Gd$_3$CuO$_6$ (space group P$\bar{1}$); r²SCAN+U; net magnetic moment 0.00 μB/atom
Rb2Cr2O7 (space group C2/c); DD-r²SCANH with spin-orbit coupling; calculated band gap 6.33 eV
pyrochlore lutetium pyrogermanate; DFT-HSE06; calculated band gap 5.39 eV
C11b FeAl$_2$; DFT-r2SCAN; density 4.82 g/cm³; energy above competing phases -22 meV/atom; cohesive energy 4.22 eV/atom; states at Fermi level 0.01 per eV per atom
Mg2ZnS3 (space group Cc); DFT-r2SCAN; net magnetic moment 0.00 μB/atom
WAlB (tungsten aluminum boride) (space group I4$_1$/amd); DFT-r2SCAN; density 10.63 g/cm³; energy above competing phases 5 meV/atom; cohesive energy 6.24 eV/atom; states at Fermi level 0.18 per eV per atom
Cu$_{11}$ZnGa$_4$ (space group Cm); DFT-r2SCAN; density 8.81 g/cm³; energy above competing phases 10 meV/atom; cohesive energy 3.58 eV/atom; states at Fermi level 0.30 per eV per atom
Mg$_2$CdTe$_3$(13$\bar{3}$) surface (space group Cc); DFT-r2SCAN; surface energy 0.35 J/m2